Compound  Space group  Functional  Result
ScMoO4  C2/m  r²SCAN, of the electrons alone, at long wavelengths  optical refractive index 2.544; birefringence Δn 0.651
NaEr2Hg6  P6/mmm  PBEsol, Reuss's bound at 300 K  Reuss-averaged bulk modulus at 300 K (PBEsol) 52.2 GPa